Computed values

KTi3Si2O(PO4)6 (space group P-31c) was studied in r2SCAN+U, where its formation energy equals -2.82 eV/atom.

SnRh5Y2Si2 (space group P4/mbm) was studied in r2SCAN meta-GGA, where its formation energy equals -0.99 eV/atom.

Au3Ga (space group I4/mcm) was studied in r2SCAN meta-GGA, where its formation energy equals -0.06 eV/atom.

Within r2SCAN meta-GGA, Rh2CrMg (space group Fm-3m) is found to have a formation energy of -0.31 eV/atom.

Within r2SCAN meta-GGA, GaFr3F6 (space group Fm-3m) is found to have a formation energy of -2.98 eV/atom.

C4H6Mn2O6 (space group P21/c) was studied in r2SCAN+U+rVV10, where its formation energy equals -1.06 eV/atom.

Cu4Rh3 (space group I4/mmm) was studied in r2SCAN meta-GGA, where its formation energy equals 0.05 eV/atom.

Within r2SCAN meta-GGA, RbTl(SeO4)2 (space group R-3) is found to have a formation energy of -0.97 eV/atom.

Within r2SCAN meta-GGA, ZrCaO3 (space group Pnma) is found to have a formation energy of -3.54 eV/atom. Experiment gives it a formation enthalpy of -1766.9 kJ/mol (perovskite, 298.15 K).

Ga6Ca5 (space group Cmmm) was studied in r2SCAN meta-GGA, where its formation energy equals -0.55 eV/atom.

Within r2SCAN meta-GGA, SnZn4Pt15 (space group P4/mmm) is found to have a formation energy of -0.37 eV/atom.

Sc3Ni2In3 (space group P-62m) was studied in r2SCAN meta-GGA, where its formation energy equals -0.54 eV/atom.